Calculated properties

Formula; Case; Method; Remark; Initial-state contribution to the In 1s binding energy shift from the average over In atoms in the defect-free film [eV]; In 1s binding energy shift in the initial-state approximation, relative to the same atom without the defect [eV]
melt-quenched amorphous InGaZnO4 (quench rate 270 K/ps); "In atom (neighbours O at 2.08, 2.11, 2.13 and 2.48 Å; H at 1.85 Å; nearest metal Ga at 3.03 Å; 1.85 Å from the defect) at an O vacancy holding one H (charge -1; as H on metal; the missing O was bonded to 2 In and 1 Ga; nearest metals Ga at 1.6 Å, In at 2.1 Å, In at 2.7 Å, Ga at 3.5 Å and Ga at 3.6 Å)"; DFT (r2SCAN); "not checked against measurements; a learned potential made the glass; it may ionize in a larger cell; metals trap two of the electrons, and in HSE06 such forms are almost never as stable as charge +1; without the cell's charged background, about 0.2 eV higher per unit of positive charge; with the core hole its sign may differ"; 0.13; 0.39